Calculated properties

Formula & Symmetry & System & Functional & Computed E_g [eV] \\
\hline
tetragonal MgTiCuPt intermetallic & I-4m2 & on the lattice of MgTiIrPt & PBEsol & 0.0 \\